DFT results

Compound & Space group & Functional & Remark & Result \\
\hline
Nb$_{2}$Ni$_{2}$GeSi & P4mm, #99 & r2SCAN-L & - & enthalpy of formation -0.54 eV/atom \\
NaCuC$_{2}$ & P4/mmm, #123 & SG4 & doubtful & static dielectric constant ε$_{0}$ 7.0 \\